Calculated properties

Task: estimate the r²SCAN result for an O atom (bonded to 1 In and 2 Zn; to 2 In and 2 Zn without the defect; 3.97 Å from the defect) at an O vacancy (charge +2; the missing O was bonded to 1 Ga and 3 Zn; nearest metals Zn at 2.1 Å, Zn at 2.1 Å, Ga at 2.1 Å, Zn at 2.3 Å and Ga at 3.1 Å) in a-InGaZnO4 (remark: not checked against measurements; a learned potential made the glass; without the cell's charged background, about 0.2 eV higher per unit of positive charge; with the core hole its sign may differ).
Answer: ΔE_B(O 1s, initial state) with respect to the pristine-film O average 0.04 eV and ΔE_B(O 1s, initial state) with respect to the same site in the defect-free cell 0.01 eV